Computed values

r²SCAN+rVV10 run on GaAs(100)-(2×2), ending in As dimers with one H each, etch step *AsH + HF(g) → F (on 2 Ga) + *AsH-H (HF splitting its H-F bond), 1.28 nm² slab cell finished: r(As-H) at the TS, bond formed = 1.74 Å, interatomic F-H distance in the activated complex (bond cleaved by the reaction) = 1.15 Å, lower-bound estimate of the imaginary harmonic frequency at the transition state = 291 cm^-1